Compound  Symmetry  System  lab value  Method  Remark  Conduction-band effective mass [mₑ]
Br3 Na4 P3  Imm2  -  -  DFT-PBE  -  0.98
H4 K1 N2 Na1  Pm  under an applied pressure of 4.5 GPa  -  DFT-PBE  -  0.41
KScHf2O6  Amm2  -  -  DFT-r2SCAN  doubtful  2.27
ZnSnO2  P4mm  at 4 GPa  -  r2SCAN+rVV10  -  0.43
Ba3SrO4  Pm-3m  -  -  optB88-vdW  -  0.49
Ga1 Li4 Se8 Y3  R3m  -  -  DFT-PBEsol  -  0.34
Al1 As3 Ga2  P3m1  -  -  DFT (LDA)  -  0.05
Nb1 O5 Ta1  Pm  under uniaxial strain of -0.75% in the [100] direction  -  DFT-PBEsol  doubtful  0.49
ordered Sn1.5Ge1.5N4  Pm  ε_biax = -3% in the (001) plane  -  DFT-PBEsol  -  0.18
Mo1 O12 Te3  P4/mmm  -  -  DFT-r2SCAN  -  0.37
Hf1 O6 Zr2  C2  ε = +2.4% along [100], all other strain components zero  -  DFT-PBE  -  0.64
ordered GeS0.5Se0.5  -  freestanding sheet, +2.4% in-plane biaxial strain  -  DFT (LDA)  doubtful  0.22
ordered In0.5Ga0.5S  R3m  -  -  DFT-PBE  -  0.16
Bi1 Na1 O2  P2_1/m  -  -  DFT-PBE  -  0.45
rhombohedral Ba2BiTaO6  -  -  -  DFT-PBEsol  -  0.48
Rb2HgF4  I4/mmm  -  -  DFT-PBEsol  -  0.62
Al1 In1 O6 Sc2  R3  -  -  DFT-PBEsol  -  0.49
ferroelectric orthorhombic zirconium(IV) oxide  -  ε_biax = +1% in the (001) plane  -  DFT (LDA)  doubtful  1.87
ordered Sc0.5Al0.5N  P3m1  under an applied pressure of 5 GPa  -  TASK  doubtful  0.71
titanium orthosilicate  P-6m2  -  -  DFT-PBE  doubtful  6.90
O6 Sn1 Sr2 Ti1  Fm-3m  -  -  GLLB-SC  doubtful  3.27
MgCd2S3  P63mc  +1% biaxial strain in the (10-10) plane  -  DFT (LDA)  -  0.15
Ni1 O6 Si2 Sr1  C2/c  lattice parameters set to CaNiSi2O6 values  -  DFT-PBEsol  -  2.60
MoSSe  P-6m2  +3% biaxial strain in the (0001) plane, other dimensions held  -  GLLB-SC  -  0.54
Nb1 O8 Sc1 Si2  I-4m2  ε_biax = -3.6% in the (110) plane  -  LAK  -  1.81
Mg1 Pb4 Se3 Te2  Cm  shear strain of +0.75% between the [100] and [010] directions  -  DFT (LDA)  doubtful  0.20
Al3 N8 V3  Pm  ε_biax = +1.5% in the (100) plane  -  DFT-PBEsol  doubtful  1.29
Hf1 O6 Pb2 Zr1  P4mm  ε_biax = -1% in the (100) plane  -  DFT-PBEsol  -  0.31
In1 N7 Sc6  C2/m  -  -  r2SCAN+rVV10  -  0.36
diindium trisulfide  I4_1/amd  ε_biax = -1% in the (001) plane  -  DFT (LDA)  -  0.15
YScIn2Al2N6  P3m1  +1% uniaxial strain along [0001], other dimensions held  -  DFT-PBEsol  -  0.51
monoclinic tungstia  P2_1/c  ε_biax = -2% in the (001) plane  unstrained WO3 (P21/c): electron mass 0.9 m_e (298 K, approximate value)  DFT-PBEsol  doubtful  0.41